Computed values

ZrHf<sub>5</sub>Si<sub>3</sub> [Amm2]
functional: DFT (r2SCAN)
mean distance from Zr to its 11 nearest neighbours: 3.045 Å

HgCd<sub>3</sub>Se<sub>2</sub>Te<sub>2</sub> [Pm], neutral Te vacancy (next to 3 Cd and 1 Hg), 32-atom supercell, referenced to the pure elements
functional: hybrid DFT (HSE06)
remark: doubtful: it includes the strain energy of another functional's geometry
formation energy: 1.87 eV

PdPtCo<sub>3</sub> [R3m]
functional: DFT (PBEsol)
remark: without LO-TO splitting
highest zone-center phonon: 296 cm-1

BaSrPtSi [R3m], (11-20) surface, 8.5 Å film
functional: DFT (PBEsol)
density of states within about 0.2 eV of the Fermi level: 1.002 states/eV per atom

InRbSe<sub>2</sub> [C2/m]
functional: hybrid DFT (HSE06)
density: 5.152 g/cm³
mean distance to the nearest neighbour: 2.952 Å
mean distance from Se to its 3 nearest neighbours: 2.795 Å

HfSc<sub>2</sub>B<sub>6</sub> [P6/mmm]
functional: DFT (r2SCAN)
lattice constant a: 5.439 Å
lattice constant c: 3.505 Å

Sn<sub>3</sub>Pb<sub>3</sub>Se<sub>2</sub>Te<sub>4</sub> [C2/m]
functional: PET-OMAD-S (machine-learned potential)
bulk modulus: 42 GPa

Rh<sub>5</sub>VMg<sub>2</sub>B<sub>2</sub> [P4/mbm], neutral Rh vacancy (14-fold site), 40-site supercell
functional: r²SCAN+D3(BJ)-ATM
remark: doubtful: a label or description may not fit the structure that was computed
density of states within about 0.4 eV of the Fermi level: 0.360 states/eV per atom
spin polarisation near the Fermi level: 27.14 %
net spin moment of the cell: 3.633 μB
largest spin moment on one atom: 1.131 μB

CoV<sub>7</sub> [Im-3m], substitutional Mo impurity at the vanadium site (next to 8 V), substitution level 1/28
functional: hybrid DFT (HSE06)
remark: doubtful: it includes the strain energy of another functional's geometry
substitution energy: -0.28 eV

Bi<sub>4</sub>SeS<sub>3</sub>Cl<sub>4</sub> [Pm]
functional: PET-OMat-S+D3(BJ) (machine-learned potential)
bulk modulus: 25 GPa

Ga<sub>2</sub>AlCu<sub>2</sub>NiZrSc<sub>2</sub> [Amm2]
functional: DFT (LDA)
density of states within about 0.4 eV of the Fermi level: 0.700 states/eV per atom

NbOI<sub>3</sub> [C2], substitutional Br impurity at the I site (site 3 of 3), 5.56% Br substitution
functional: PBEsol+DMFT
largest lasting moment of a d shell in the paramagnet: 0.036 μB
largest instantaneous moment of a d shell: 1.564 μB

BiSbSe2Te [R3m], sheet, 2 layers
functional: rev-vdW-DF2
electron affinity: 5.02 eV

Cu<sub>4</sub>RhMg<sub>5</sub> [P4/mmm], neutral Mg on the Cu site (14-fold site), 40-atom supercell, referenced to the pure elements
functional: hybrid DFT (HSE06)
remark: doubtful: it includes the strain energy of another functional's geometry
formation energy: 0.59 eV

IrBa<sub>2</sub>O<sub>4</sub> [I4/mmm], substitutional Te impurity at the Ir site, substitution level 1/5
functional: SOGGA
remark: doubtful: it includes the strain energy of another functional's geometry
substitution energy: -1.20 eV

MnTe [F-43m]
functional: revTPSS
largest spin moment on one atom: 4.373 μB
experimental value: MnTe (NiAs type, P63/mmc): ordered moment = 5 μB (for Mn)

CaIrFeGe2 [I-4m2], Cu substituting for Fe, 1 in 5
functional: PBEsol+DMFT
largest lasting moment of a d shell in the paramagnet: 1.190 μB
largest instantaneous moment of a d shell: 2.054 μB

B2 AlRu [Pm-3m]
functional: DFT (LDA)
density of states within about 0.4 eV of the Fermi level: 0.766 states/eV per atom

SnGe<sub>10</sub>Si [Cm], neutral interstitial Si, 36-atom supercell, referenced to the pure elements
functional: DFT (PBEsol)
remark: doubtful
formation energy: 2.46 eV

NiCa<sub>4</sub> [R-3m], substitutional Co impurity at the Ni site, substitution level 1/7
functional: hybrid DFT (HSE06)
substitution energy: 1.68 eV

Ru2CoNi [R-3m], (11-20) surface, 6.5 Å film
functional: DFT (PBEsol)
density of states within about 0.2 eV of the Fermi level: 1.426 states/eV per atom
spin polarisation near the Fermi level: -14.09 %
largest spin moment on one atom: 1.623 μB

Ga<sub>2</sub>LaSr(0 1 0) [P2<sub>1</sub>/m], 10.8 Å thick film
functional: DFT (PBEsol)
calculated band gap: 0.00 eV

Sn<sub>2</sub>ZrSe<sub>6</sub> [R-3], ultrathin sheet, 3 layers thick
functional: HSE06+D3
mean distance to the nearest neighbour: 2.694 Å
height between the outermost atoms: 15.89 Å
mean spacing of the layers: 6.379 Å

Cd<sub>5</sub>S<sub>2</sub>Se<sub>3</sub> [I-4m2], neutral Cd vacancy (next to 4 Se), 30-site supercell
functional: hybrid DFT (HSE06)
remark: doubtful: the run may have ended in a false, metastable or unconverged electronic or spin state
calculated widest gap near the Fermi level: 1.644 eV